- gaseous NbOF2, name: difluorooxoniobium: binary-encounter-Bethe (BEB) theory on G0W0 levels//ωB97X-D3(BJ) (remark: not checked against measurements) σ_ion (total, electron impact, 70 eV) 7.88 Å², σ_ion (total, electron impact, 100 eV) 8.21 Å², σ_ion (total, electron impact, 200 eV) 7.26 Å², σ_ion (total, electron impact, 500 eV) 4.66 Å², σ_ion (total, electron impact, 1000 eV) 2.93 Å²
- gaseous MnEt(CO)4, name: tetracarbonyl(ethyl)manganese: binary-encounter-Bethe (BEB) theory on G0W0 levels//ωB97X-D3(BJ) (remark: not checked against measurements) σ_ion (total, electron impact, 70 eV) 21.7 Å², σ_ion (total, electron impact, 100 eV) 22.1 Å², σ_ion (total, electron impact, 200 eV) 18.8 Å², σ_ion (total, electron impact, 500 eV) 11.7 Å², σ_ion (total, electron impact, 1000 eV) 7.29 Å²
- gaseous Te(OH)(OiPr), name: hydroxo(isopropoxo)tellurium: binary-encounter-Bethe (BEB) theory on G0W0 levels//ωB97X-D3(BJ) (remark: not checked against measurements) σ_ion (total, electron impact, 70 eV) 17.6 Å², σ_ion (total, electron impact, 100 eV) 17.1 Å², σ_ion (total, electron impact, 200 eV) 13.6 Å², σ_ion (total, electron impact, 500 eV) 7.96 Å², σ_ion (total, electron impact, 1000 eV) 4.82 Å²
- gaseous Si2H5(NiPr2), name: (diisopropylamino)disilane: binary-encounter-Bethe (BEB) theory on G0W0 levels//ωB97X-D3(BJ) (remark: not checked against measurements) σ_ion (total, electron impact, 70 eV) 28.8 Å², σ_ion (total, electron impact, 100 eV) 27.6 Å², σ_ion (total, electron impact, 200 eV) 21.3 Å², σ_ion (total, electron impact, 500 eV) 12.2 Å², σ_ion (total, electron impact, 1000 eV) 7.33 Å²
- gaseous Te(CF3), name: (trifluoromethyl)tellurium: binary-encounter-Bethe (BEB) theory on G0W0 levels//ωB97X-D3(BJ) (remark: not checked against measurements) σ_ion (total, electron impact, 70 eV) 9.58 Å², σ_ion (total, electron impact, 100 eV) 9.57 Å², σ_ion (total, electron impact, 200 eV) 8.02 Å², σ_ion (total, electron impact, 500 eV) 4.98 Å², σ_ion (total, electron impact, 1000 eV) 3.10 Å²
- gaseous BCl2, name: boron dichloride: binary-encounter-Bethe (BEB) theory on G0W0 levels//ωB97X-D3(BJ) (remark: not checked against measurements) σ_ion (total, electron impact, 70 eV) 8.48 Å², σ_ion (total, electron impact, 100 eV) 8.10 Å², σ_ion (total, electron impact, 200 eV) 6.22 Å², σ_ion (total, electron impact, 500 eV) 3.55 Å², σ_ion (total, electron impact, 1000 eV) 2.13 Å²
- gaseous SiMe(NHMe), name: methyl(methylamido)silicon: binary-encounter-Bethe (BEB) theory on G0W0 levels//ωB97X-D3(BJ) (remark: not checked against measurements) σ_ion (total, electron impact, 70 eV) 12.7 Å², σ_ion (total, electron impact, 100 eV) 12.1 Å², σ_ion (total, electron impact, 200 eV) 9.30 Å², σ_ion (total, electron impact, 500 eV) 5.33 Å², σ_ion (total, electron impact, 1000 eV) 3.19 Å²
- gaseous C6H5Cl, name: chlorobenzene: binary-encounter-Bethe (BEB) theory on G0W0 levels//ωB97X-D3(BJ) (remark: not checked against measurements) σ_ion (total, electron impact, 70 eV) 17.0 Å², σ_ion (total, electron impact, 100 eV) 16.4 Å², σ_ion (total, electron impact, 200 eV) 12.9 Å², σ_ion (total, electron impact, 500 eV) 7.47 Å², σ_ion (total, electron impact, 1000 eV) 4.51 Å²
- gaseous MoCl3, name: molybdenum trichloride: binary-encounter-Bethe (BEB) theory on G0W0 levels//ωB97X-D3(BJ) (remark: not checked against measurements) σ_ion (total, electron impact, 70 eV) 15.2 Å², σ_ion (total, electron impact, 100 eV) 14.6 Å², σ_ion (total, electron impact, 200 eV) 11.4 Å², σ_ion (total, electron impact, 500 eV) 6.57 Å², σ_ion (total, electron impact, 1000 eV) 3.95 Å²
- gaseous SeH(SiH3), name: hydrido(silyl)selenium: binary-encounter-Bethe (BEB) theory on G0W0 levels//ωB97X-D3(BJ) (remark: not checked against measurements) σ_ion (total, electron impact, 70 eV) 9.45 Å², σ_ion (total, electron impact, 100 eV) 8.68 Å², σ_ion (total, electron impact, 200 eV) 6.33 Å², σ_ion (total, electron impact, 500 eV) 3.47 Å², σ_ion (total, electron impact, 1000 eV) 2.04 Å²
- gaseous La(vinyl)3, name: trivinyllanthanum: binary-encounter-Bethe (BEB) theory on Hartree-Fock orbitals with an ωB97M-V threshold (remark: not checked against measurements) σ_ion (total, electron impact, 70 eV) 20.5 Å², σ_ion (total, electron impact, 100 eV) 19.6 Å², σ_ion (total, electron impact, 200 eV) 15.2 Å², σ_ion (total, electron impact, 500 eV) 8.79 Å², σ_ion (total, electron impact, 1000 eV) 5.29 Å²
- gaseous CClBrI, name: bromochloroiodomethyl radical: binary-encounter-Bethe (BEB) theory on G0W0 levels//ωB97X-D3(BJ) (remark: not checked against measurements) σ_ion (total, electron impact, 70 eV) 14.9 Å², σ_ion (total, electron impact, 100 eV) 13.9 Å², σ_ion (total, electron impact, 200 eV) 10.4 Å², σ_ion (total, electron impact, 500 eV) 5.81 Å², σ_ion (total, electron impact, 1000 eV) 3.45 Å²
- gaseous ReH3, name: rhenium trihydride: binary-encounter-Bethe (BEB) theory on G0W0 levels//ωB97X-D3(BJ) (remark: not checked against measurements; a ground state's spin is unsure) σ_ion (total, electron impact, 70 eV) 7.62 Å², σ_ion (total, electron impact, 100 eV) 7.21 Å², σ_ion (total, electron impact, 200 eV) 5.56 Å², σ_ion (total, electron impact, 500 eV) 3.21 Å², σ_ion (total, electron impact, 1000 eV) 1.93 Å²
- gaseous Ge(vinyl)4, name: tetravinylgermane: binary-encounter-Bethe (BEB) theory on G0W0 levels//ωB97X-D3(BJ) (remark: not checked against measurements) σ_ion (total, electron impact, 70 eV) 24.9 Å², σ_ion (total, electron impact, 100 eV) 23.8 Å², σ_ion (total, electron impact, 200 eV) 18.4 Å², σ_ion (total, electron impact, 500 eV) 10.6 Å², σ_ion (total, electron impact, 1000 eV) 6.37 Å²
- gaseous Zn(allyl)2, name: bis(allyl)zinc: binary-encounter-Bethe (BEB) theory on G0W0 levels//ωB97X-D3(BJ) (remark: not checked against measurements) σ_ion (total, electron impact, 70 eV) 19.5 Å², σ_ion (total, electron impact, 100 eV) 19.0 Å², σ_ion (total, electron impact, 200 eV) 15.4 Å², σ_ion (total, electron impact, 500 eV) 9.37 Å², σ_ion (total, electron impact, 1000 eV) 5.82 Å²
- gaseous IrCl(NH2), name: amidochloroiridium: binary-encounter-Bethe (BEB) theory on G0W0 levels//ωB97X-D3(BJ) (remark: not checked against measurements; a ground state's spin is unsure) σ_ion (total, electron impact, 70 eV) 13.4 Å², σ_ion (total, electron impact, 100 eV) 12.9 Å², σ_ion (total, electron impact, 200 eV) 10.2 Å², σ_ion (total, electron impact, 500 eV) 5.99 Å², σ_ion (total, electron impact, 1000 eV) 3.63 Å²
- gaseous PMe2(tBu), name: (tert-butyl)dimethylphosphine: binary-encounter-Bethe (BEB) theory on Hartree-Fock orbitals with an ωB97M-V threshold (remark: not checked against measurements) σ_ion (total, electron impact, 70 eV) 20.1 Å², σ_ion (total, electron impact, 100 eV) 19.4 Å², σ_ion (total, electron impact, 200 eV) 15.1 Å², σ_ion (total, electron impact, 500 eV) 8.74 Å², σ_ion (total, electron impact, 1000 eV) 5.27 Å²
- gaseous AlCl(NHtBu), name: (tert-butylamido)chloroaluminium: binary-encounter-Bethe (BEB) theory on G0W0 levels//ωB97X-D3(BJ) (remark: not checked against measurements) σ_ion (total, electron impact, 70 eV) 20.8 Å², σ_ion (total, electron impact, 100 eV) 19.9 Å², σ_ion (total, electron impact, 200 eV) 15.4 Å², σ_ion (total, electron impact, 500 eV) 8.86 Å², σ_ion (total, electron impact, 1000 eV) 5.32 Å²
- gaseous SiH3(SiMe3), name: (trimethylsilyl)silane: binary-encounter-Bethe (BEB) theory on G0W0 levels//ωB97X-D3(BJ) (remark: not checked against measurements) σ_ion (total, electron impact, 70 eV) 18.0 Å², σ_ion (total, electron impact, 100 eV) 17.0 Å², σ_ion (total, electron impact, 200 eV) 12.8 Å², σ_ion (total, electron impact, 500 eV) 7.26 Å², σ_ion (total, electron impact, 1000 eV) 4.33 Å²
- gaseous PH2(NH2), name: aminophosphine: binary-encounter-Bethe (BEB) theory on G0W0 levels//ωB97X-D3(BJ) (remark: not checked against measurements) σ_ion (total, electron impact, 70 eV) 7.38 Å², σ_ion (total, electron impact, 100 eV) 7.01 Å², σ_ion (total, electron impact, 200 eV) 5.38 Å², σ_ion (total, electron impact, 500 eV) 3.07 Å², σ_ion (total, electron impact, 1000 eV) 1.84 Å²
- gaseous SeOCl, name: chlorooxoselenium: binary-encounter-Bethe (BEB) theory on G0W0 levels//ωB97X-D3(BJ) (remark: not checked against measurements) σ_ion (total, electron impact, 70 eV) 8.58 Å², σ_ion (total, electron impact, 100 eV) 8.35 Å², σ_ion (total, electron impact, 200 eV) 6.62 Å², σ_ion (total, electron impact, 500 eV) 3.87 Å², σ_ion (total, electron impact, 1000 eV) 2.34 Å²
- gaseous RhCl(PF3)2, name: chlorobis(trifluorophosphine)rhodium: binary-encounter-Bethe (BEB) theory on G0W0 levels//ωB97X-D3(BJ) (remark: not checked against measurements) σ_ion (total, electron impact, 70 eV) 20.4 Å², σ_ion (total, electron impact, 100 eV) 20.9 Å², σ_ion (total, electron impact, 200 eV) 18.0 Å², σ_ion (total, electron impact, 500 eV) 11.4 Å², σ_ion (total, electron impact, 1000 eV) 7.13 Å²